Computed values

PW6B95-D3(BJ)//ωB97X-D3(BJ) predicts that the gas-phase abstraction Ru(acac)2(CO)2 + CH3 → Ru(CH3C(O)CHC(CH2)O)(acac)(CO)2 + CH4 (acac: acetylacetonate) (remark: the same calculation in ωB97M-V missed its lab check on activation energies) has an enthalpy of activation at 298 K (doublet pathway, from separated reactants) of 26.4 kJ/mol.